First-principles data

With r2SCAN+D3(BJ), we obtain for ordered Zr0.5Ti0.5Te2 (P2/m, monoclinic) (-1% uniaxial strain along [001]) a maximum first-shell Zr–neighbour separation r_max of 2.879 angstrom and a ⟨ε⊥⟩ of 0.215 %.
With r2SCAN+D3(BJ), we obtain for ZrSe3 (zirconium triselenide) (P21/m, monoclinic) (+1.5% biaxial strain in the (001) plane) a maximum first-shell Zr–neighbour separation r_max of 2.918 angstrom and a strain along the (001) plane normal of -0.801 %.
Calculations on ZrGeO4 (Cmmm) (-3% biaxial strain in the (001) plane) with r²SCAN yield a maximum first-shell Zr–neighbour separation r_max of 2.061 angstrom and a strain along the (001) plane normal of 2.284 %.
With r²SCAN, we obtain for intermetallic ZrCoZn (Cmcm, orthorhombic) (-0.8% uniaxial strain along [001]) a maximum first-shell Zr–neighbour separation r_max of 3.312 angstrom and a ⟨ε⊥⟩ of 0.261 %.
Calculations on Hf2ZrIr6Pt3 (C2/m) (-0.75% biaxial strain in the (001) plane) with r²SCAN yield a maximum first-shell Zr–neighbour separation r_max of 2.825 angstrom and a strain along the (001) plane normal of 0.396 %.
Calculations on copper zirconium telluride (Cu2ZrTe3) (C2/m, monoclinic) (at 6 GPa) with r²SCAN yield a maximum first-shell Zr–neighbour separation r_max of 2.997 angstrom and a ΔV/V of -10.06 %.
With r²SCAN, we obtain for intermetallic ZrIrCu (Cmcm, orthorhombic) (at 15 GPa) a maximum first-shell Zr–neighbour separation r_max of 3.304 angstrom and a ΔV/V of -6.688 %.
With r²SCAN, we obtain for intermetallic CuZr2 (C2/m, monoclinic) (at 2.5 GPa) a maximum first-shell Zr–neighbour separation r_max of 3.292 angstrom and a ΔV/V of -2.200 %.
With r²SCAN, we obtain for ordered ZrTaSi0.5Ge0.5 (Imma, orthorhombic) a maximum first-shell Zr–neighbour separation r_max of 2.828 angstrom.
Calculations on Zr2TiS2Se4 (C2/m, monoclinic) (+0.75% biaxial strain in the (010) plane) with rVV10 yield a maximum first-shell Zr–neighbour separation r_max of 2.721 angstrom and a strain along the (010) plane normal of -0.240 %.
Calculations on ZrBaAsPO8 (Cm, monoclinic) (-0.8% biaxial strain in the (001) plane) with r²SCAN yield a maximum first-shell Zr–neighbour separation r_max of 2.105 angstrom and a strain along the (001) plane normal of 0.544 %.
Calculations on ZrS3 (zirconium trisulfide) (P21/m, monoclinic) (+1.5% uniaxial strain along [100]) with r2SCAN+D3(BJ) yield a maximum first-shell Zr–neighbour separation r_max of 2.750 angstrom and a ⟨ε⊥⟩ of -0.215 %.
Calculations on PbZr2GeS6Se2 (Cm, monoclinic) (+1% biaxial strain in the (100) plane) with r2SCAN+D3(BJ) yield a maximum first-shell Zr–neighbour separation r_max of 2.879 angstrom and a strain along the (100) plane normal of -1.079 %.
With r²SCAN, we obtain for ordered Zr0.5Ti1.5N (Imma, orthorhombic) a maximum first-shell Zr–neighbour separation r_max of 2.237 angstrom.
With r2SCAN+D3(BJ), we obtain for HfZrSe2Te2 (Cm) (+3% biaxial strain in the (100) plane) a maximum first-shell Zr–neighbour separation r_max of 2.935 angstrom and a strain along the (100) plane normal of -1.506 %.
Calculations on Zr3S3SeTe2 (Cm, monoclinic) (-1.5% biaxial strain in the (001) plane) with r2SCAN+D3(BJ) yield a maximum first-shell Zr–neighbour separation r_max of 2.938 angstrom and a strain along the (001) plane normal of 0.716 %.
Calculations on zirconium titanium oxide (ZrTi2O6) (Cm, monoclinic) (at 10 GPa) with r²SCAN yield a maximum first-shell Zr–neighbour separation r_max of 2.305 angstrom and a ΔV/V of -5.017 %.
With r²SCAN, we obtain for ordered Hf0.2Zr0.8 (Immm, orthorhombic) (-2% biaxial strain in the (010) plane) a maximum first-shell Zr–neighbour separation r_max of 3.315 angstrom and a strain along the (010) plane normal of 1.317 %.
With r²SCAN, we obtain for MgZr3N (Pmmm) (-1.2% biaxial strain in the (100) plane) a maximum first-shell Zr–neighbour separation r_max of 2.254 angstrom and a strain along the (100) plane normal of 0.557 %.
With r²SCAN, we obtain for Zr4CN (Cmmm) a maximum first-shell Zr–neighbour separation r_max of 2.303 angstrom.
With r²SCAN, we obtain for intermetallic Ir6Zn3ZrAl2 (Immm, orthorhombic) (+0.75% biaxial strain in the (100) plane) a maximum first-shell Zr–neighbour separation r_max of 3.078 angstrom and a strain along the (100) plane normal of -0.613 %.
With r²SCAN, we obtain for Hf2ZrGa3 (Cmmm) a maximum first-shell Zr–neighbour separation r_max of 3.013 angstrom.
Calculations on CrB-type zirconium monosilicide (+2.4% uniaxial strain along [010]) with r²SCAN yield a maximum first-shell Zr–neighbour separation r_max of 2.950 angstrom and a ⟨ε⊥⟩ of -0.426 %.
Calculations on ZrGe (zirconium monogermanide) (Cmcm, orthorhombic) (+3% biaxial strain in the (001) plane) with r²SCAN yield a maximum first-shell Zr–neighbour separation r_max of 3.124 angstrom and a strain along the (001) plane normal of -2.328 %.